Calculated properties

Crystal  Symmetry  System  Functional  Remark  Result
GaN  -  point defect Fe_{Ga}, charge 0, spin 5/2, about C3v symmetry, nucleus: Ga with 4 N at 1.95 to 1.96 Å, 5.19 Å from the atom with the most spin  DD-PBE0 on HSE06 geometries  -  CQ(⁶⁹Ga) 2.59 MHz; Voronoi spin population of the atom 0.000 electrons
beta-Ga2O3  C2/m  N on O's site next to N on O's site, charge +1, spin 1/2, on the O site with 3 Ga at a mean 1.87 Å and the O site with 3 Ga at a mean 1.87 Å, about C2h symmetry, nucleus: Ga with 6 O at 1.93 to 2.08 Å, 3.74 Å from the atom with the most spin, mean of 4 alike  r2SCAN on HSE06 geometries  this charge is never the stable one  CQ(⁶⁹Ga) 11.7 MHz; Voronoi spin population of the atom 0.000 electrons
InGaZnO4  P2/m  nearest-neighbor Sn_{Ga}–F_{i} pair, Ga and Zn ordered in rows, charge +1, spin 1/2, about Cs symmetry, nucleus: Ga with 5 O at 1.90 to 2.01 Å, 2.01 Å from the atom with the most spin  r2SCAN on HSE06 geometries  the sign means little, as η is near 1  CQ(⁶⁹Ga) 9.33 MHz